Calculated properties

[DFT (PBEsol)] LiIn3O2 [R-3m, #166]: formation energy = -0.71 eV per atom
[PET-MAD-S 1.6 (machine-learned potential)] HgZnS2 [P3m1, #156]: formation energy = -0.59 eV per atom
[SevenNet-l3i5 (machine-learned potential)] InGa2NAs2 [P3m1, #156]: lowest optical phonon at the zone centre (negative if imaginary) = 32.05 cm⁻¹
[DFT (PBEsol)] ZrS2, sheet: lowest optical phonon at the zone centre (negative if imaginary) = 159.5 cm⁻¹
[DFT (PBEsol)] Cs2Au2Br3Cl3 [Fmm2, #42]: electron effective mass = 0.13 electron masses
[MACE-MPA-0 (machine-learned potential)] PtGe3Se3Te [P4/mmm, #123]: shear modulus (Hill average) = 34.19 GPa, Young's modulus (Hill average) = 88.49 GPa, elastic constant C11 = 176.1 GPa, elastic constant C12 = 14.22 GPa, elastic constant C13 = 20.73 GPa, elastic constant C33 = 180.7 GPa
[GW (G0W0@PBE)] cubic perovskite KSnI3, on the lattice of RbSnI3: calculated smallest direct gap = 0.862 eV
[SCAN] AlRu [Pm-3m, #221], on the lattice of AlNi: density of states within about 0.2 eV of the Fermi level = 0.625 states/eV per atom, mean Fermi velocity = 6.811 10⁵ m/s